At the TASK on r2SCAN geometries level, 3C-SiC (F-43m) with V on 3.12% of the C sites (1.5×10²¹ cm⁻³) (periodic array of neutral dopants, at the undoped r2SCAN lattice, site symmetry 3m, no spin-orbit coupling) (remark: not checked against measurements; the conduction band edge is ill-defined) shows a shift on doping of the fourth-lowest level into which the conduction band edge splits (majority spin) of 0.739 eV and a spectral weight of the fourth-lowest level into which the conduction band edge splits (majority spin) of 14 %.